{"formula": "hydroxylated monoclinic HfO2(-111), with 2.3 terminal OH and 2.3 bridging OH per nm²", "case": "surface Hf atom (bonded to 6 O and H; 1.6 Å below the adsorbate-free surface's top heavy atom) beside the adsorbed product of the step O-Hf(NMe2)3* → O-HfH(NMe2)2* + MeN=CH2 (earlier: Hf(NMe2)4 binds at O-H and loses NMe2 as HNMe2), coverage 0.76 per nm²", "xc": "r2SCAN ΔSCF on r2SCAN+rVV10 geometries", "remark": "its lab check passed, but had no case like this; its calibration, in a metal, may not carry over; the product may have lower forms; less sure for a transition metal in a compound", "core-level Hf 4f7/2 binding energy (from the vacuum level of the adsorbate-free surface, calibrated to one measured line) [eV]": 21.33}